Calculated properties

DFT (r2SCAN) predicts that a vacant ruthenium site next to an oxygen interstitial in ruthenium aluminide (RuAl) (space group Pm-3m) (in a hole beside the vacant site) has a ΔV_rel, 216-site supercell of 5.7 Å³, a d_min(defect–Al) of 1.78 Å, an O–vacancy-centre distance of 2.05 Å and a net atomic charge of the O defect atom from Bader analysis of -1.48 e. DD-r2SCAN gives a substitutional carbon atom next to a substitutional bismuth atom in diamond-cubic germanium (space group Fd-3m) (charge-state-specific ground-state geometry) a relaxation volume for q = +1, EF at the VBM of -8.1 Å³, a charge-state +1 relaxation volume, Fermi level pinned to the conduction band edge of -0.4 Å³, a strain derivative of the defect formation energy, dE_f/dε, for biaxial tension in the (001) plane, q = +1, EF at the VBM of 49 meV/%, a rate of change of the formation energy with uniaxial-stress tensile strain along [110], q = +1, Fermi energy at the valence band edge, lowest value over orientations of 16 meV/% and a maximum strain derivative of the defect formation energy over orientations, uniaxial tension along [110], charge state +1, Fermi level at the VBM of 32 meV/%. DD-r2SCAN predicts that palladium at the tin position in rutile tin dioxide (space group P42/mnm) (charge-state-specific ground-state geometry) (remark: not checked against measurements) has a relaxation volume for q = +1, EF at the VBM of -3.7 Å³ and a charge-state +1 relaxation volume, Fermi level pinned to the conduction band edge of 5.0 Å³. DD-r2SCAN gives scandium at the silicon position next to phosphorus at the silicon position in 4H-silicon carbide (charge-state-specific ground-state geometry) (remark: not checked against measurements) a defect relaxation volume for q = 0 of 7.0 Å³, a biaxial strain coefficient of the formation energy, (001) plane, tensile strain positive, charge state q = 0 of -249 meV/%, a rate of change of the formation energy with uniaxial-stress tensile strain along [100], q = 0, lowest value over orientations of -123 meV/% and a highest slope of formation energy vs. tensile strain among defect orientations, uniaxial stress along [100], charge 0 of -86 meV/%. DD-r2SCAN gives zirconium at the aluminum position next to zirconium at the aluminum position in alpha-alumina (space group R-3c) (charge-state-specific ground-state geometry) (remark: the spin is unsure; not checked against measurements) a defect relaxation volume for q = 0 of 23.2 Å³, a biaxial strain coefficient of the formation energy, (001) plane, tensile strain positive, charge state q = 0 of -777 meV/% and a strain derivative of the defect formation energy under uniaxial tension along [100], charge state 0 of -274 meV/%. hybrid DFT (HSE06) predicts that titanium at the hafnium position next to nitrogen at the oxygen position in hafnon (hafnium silicate) (charge-state-specific ground-state geometry) (remark: not checked against measurements) has a relaxation volume for q = +1, EF at the VBM of -3.2 Å³, a charge-state +1 relaxation volume, Fermi level pinned to the conduction band edge of 0.8 Å³, a strain derivative of the defect formation energy, dE_f/dε, for biaxial tension in the (001) plane, q = +1, EF at the VBM of 115 meV/%, a rate of change of the formation energy with uniaxial-stress tensile strain along [100], q = +1, Fermi energy at the valence band edge, lowest value over orientations of 39 meV/% and a maximum strain derivative of the defect formation energy over orientations, uniaxial tension along [100], charge state +1, Fermi level at the VBM of 70 meV/%. DFT (r2SCAN) predicts that a sulfur interstitial in zirconium disilicide (ZrSi2) (space group Cmcm) (secondary low-energy S kick-out site at Si, neighbours 3 Si + 4 Zr, off-site Si relaxation, 0.42 Å from the nearest ideal Si site) (remark: rough, from a coarse k-mesh) has a trace of the relaxation volume tensor of 17.6 Å³. hybrid DFT (HSE06) gives a tin interstitial in zinc blende aluminum arsenide (space group F-43m) (in the lowest-lying minimum on its diffusion path) (remark: a rival form or path lies close; not checked against measurements) a relaxation volume for q = +2, EF at the VBM of 26.0 Å³ and a charge-state +2 relaxation volume, Fermi level pinned to the conduction band edge of 19.2 Å³. DFT-PBEsol predicts that a germanium interstitial in cuprite (cuprous oxide) (in the lowest-lying minimum on its diffusion path) (remark: a rival form or path lies close; not checked against measurements) has a relaxation volume for q = +2, EF at the VBM of 13.7 Å³ and a charge-state +2 relaxation volume, Fermi level pinned to the conduction band edge of 19.6 Å³. hybrid DFT (HSE06) gives Mo on Zr's site in monoclinic ZrO2 (space group P21/c) (in its lowest form at each charge) (remark: not checked against measurements) a relaxation volume for q = +1, EF at the VBM of -4.8 Å³ and a charge-state +1 relaxation volume, Fermi level pinned to the conduction band edge of -5.4 Å³. DFT (r2SCAN) predicts that interstitial Pd in rutile GeO2 (space group P42/mnm) (in the lowest form on its migration path) (remark: a rival form or path lies close; not checked against measurements) has a defect relaxation volume for q = 0 of 20.4 Å³. DFT (r2SCAN) gives a boron interstitial in hafnium (Hf) (space group P63/mmc) (ground-state configuration, B adjacent to 6 Hf) (remark: rough, from a coarse k-mesh) a trace of the relaxation volume tensor of 10.7 Å³. DFT (r2SCAN) predicts that a sulfur interstitial in titanium carbide (TiC) (space group Fm-3m) (alternative low-energy site, S kicks out a host C atom and occupies its site, coordinated by 6 Ti and 3 C, 0.03 Å from the nearest ideal C position, with host C displaced off-lattice) (remark: rough, from a coarse k-mesh) has a trace of the relaxation volume tensor of 17.7 Å³. hybrid DFT (HSE06) gives nitrogen at the oxygen position next to barium at the hafnium position in monoclinic hafnium oxide (charge-state-specific ground-state geometry) (remark: not checked against measurements) a relaxation volume for q = +2, EF at the VBM of 15.2 Å³ and a charge-state +2 relaxation volume, Fermi level pinned to the conduction band edge of 15.3 Å³. DFT (r2SCAN) gives F_i migration in molybdenum phosphide (MoP) (space group P-6m2) (highest-energy TS for 3D migration, F coordination: 1 P + 1 Mo) (remark: rough, from a coarse k-mesh) a trace of the relaxation volume tensor of 12.5 Å³. hybrid DFT (HSE06) predicts that magnesium at the boron position next to carbon at the nitrogen position in c-boron nitride (charge-state-specific ground-state geometry) (remark: not checked against measurements) has a relaxation volume for q = +1, EF at the VBM of 11.7 Å³, a charge-state +1 relaxation volume, Fermi level pinned to the conduction band edge of 12.2 Å³, a (dE_f/dε_∥)_min over orientations, (001) biaxial strain, tension positive, q = +1, EF = E_VBM of -558 meV/%, a (dE_f/dε_∥)_max over orientations, (001) biaxial strain, tension positive, q = +1, EF = E_VBM of -296 meV/%, a rate of change of the formation energy with uniaxial-stress tensile strain along [110], q = +1, Fermi energy at the valence band edge, lowest value over orientations of -328 meV/% and a maximum strain derivative of the defect formation energy over orientations, uniaxial tension along [110], charge state +1, Fermi level at the VBM of -96 meV/%.